At the r2SCAN meta-GGA level, carbon interstitial migration in cubic Sc2O3 (path: the lowest for long-range travel, charge -2) (remark: a rival form or path lies close; not checked against measurements) shows a lowest principal value of the saddle's elastic dipole less the ground state's orientation average (positive if it expands the crystal) of -13.0 eV, a middle principal value of the saddle's elastic dipole less the ground state's orientation average (positive if it expands the crystal) of -2.0 eV and a highest principal value of the saddle's elastic dipole less the ground state's orientation average (positive if it expands the crystal) of 8.8 eV.

At the HSE06 hybrid DFT level, sulfur interstitial migration in sinoite (Si2N2O) (path: the lowest for long-range travel along one line, charge -2) (remark: not checked against measurements) shows a lowest principal value of the saddle's elastic dipole less the ground state's orientation average (positive if it expands the crystal) of -5.5 eV, a middle principal value of the saddle's elastic dipole less the ground state's orientation average (positive if it expands the crystal) of 2.2 eV and a highest principal value of the saddle's elastic dipole less the ground state's orientation average (positive if it expands the crystal) of 4.5 eV.